We ran HSE06 on an O vacancy with added H near the interface of monoclinic HfO2(001) on amorphous SiO2 (2.0 Å into the amorphous SiO2 from interface 1) (remark: one site in one model; a nearby site is lower; a lower state of another sort isn't counted; includes a wider rearrangement of the stack; not checked against measurements) and found that its binding energy (positive if bound) relative to interstitial H 3.2 Å into the amorphous SiO2 (Fermi level at the CBM of monoclinic HfO2) is 1.64 eV.